DFT results

formula	symmetry	theory	plasma frequency ωp of the free electrons [eV]
trigonal ordered Sc4.5Al1.5N	No. 164	r2SCAN, from the optical spectrum	2.20
cubic NaWO3	No. 221	r2SCAN, from the optical spectrum	5.40
tetragonal Sc2BiSe	No. 141	r2SCAN, from the optical spectrum	3.59
hexagonal Zr5Si3C	No. 193	r2SCAN, from the optical spectrum	2.91